Calculated properties

Compound & Case & Functional & Remark & Vertical level above valence band of 4H-SiC (charge +1 to 0) [eV] & Relaxation energy after the vertical transition (charge +1 to 0) [eV] & Mass-weighted displacement ΔQ between the charge states (+1/0) [amu^½ Å] \\
\hline
substitutional C at the Si site near the interface between SiO2 and the polar faces of 4H-SiC & 5.8 Å into 4H-SiC from interface 1 (Si face, (0001), 4H-SiC/SiO2), site bonded to 4 C & hybrid DFT (HSE06) & one site in one model; one charge is only metastable; this method missed its lab check; includes rebonding & 1.35 & 1.54 & 3.1 \\